[HSE06] BaSb2O6 (P-31m, trigonal), temperature: 300: lattice thermal conductivity along c at 300 K by the Boltzmann equation in HSE06 = 3.85 W/(m K)
[PBEsol] CaAl2Ge2 (P-3m1, trigonal): resistivity at 300 K of a square wire 8 nm wide = 99.2 μΩ cm
[full matrix elements in PBEsol, on HSE06's bands] MgZrN2 (I41/amd, tetragonal): electron mobility from full matrix elements = 510 cm²/(V s), hole mobility from full matrix elements = 150 cm²/(V s)
[r2SCAN] LiPd2PtB (P-62m, hexagonal): density = 10.37 g/cm³, energy above competing phases = 3 meV/atom, cohesive energy = 4.76 eV/atom, states at Fermi level = 0.25 per eV per atom
[AMSET without the carriers' screening of phonons (r2SCAN's bands fitted to HSE06's, with spin-orbit coupling)] spinel MgSc2Te4: mobility of holes at 300 K by AMSET = 71 cm²/(V s), peak power factor with holes at 300 K by AMSET = 6.5 μW/(cm K²), Seebeck coefficient with 10¹⁹ holes per cm³ at 300 K by AMSET = 239 μV/K, peak figure of merit with holes at 300 K for an assumed lattice = 0.17, mobility of holes at 300 K by AMSET along the second-best axis = 71 cm²/(V s), rate at which polar phonons scatter holes in the pure crystal at 300 K = 50.6 per ps
[r2SCAN, from the Fermi surface] W2AlSi3 (P4mm, tetragonal): mean plasma frequency = 3.57 eV
[r2SCAN0] Rb3YF6 (I4/mmm, tetragonal): calculated least direct gap = 8.22 eV, density = 3.26 g/cm³, energy above competing phases = 112 meV/atom
[r2SCAN] Fe6Co (R-3m, rhombohedral): volume = 12 Å³ per atom
[r2SCAN] LiBS2 (I-42d, tetragonal): calculated band gap = 2.8 eV
[r2SCAN+rVV10] LiHf3S6 (P-3m1): calculated band gap = 0.0 eV
[r2SCAN+U] Ca2V3O8 (C2/m, monoclinic): free path beyond which half of the heat is carried at 300 K by the Boltzmann equation in r2SCAN+U = 31.5 nm, share of the heat-carrying phonons' scattering that is by four-phonon collisions at 300 K by the Boltzmann equation in r2SCAN+U = 4.9 %
[G₀W₀@r2SCAN (with r2SCAN's spin-orbit coupling added)] cubic GaAs: calculated excess of the least direct gap over the band gap by G0W0 with spin-orbit coupling = 0.00 eV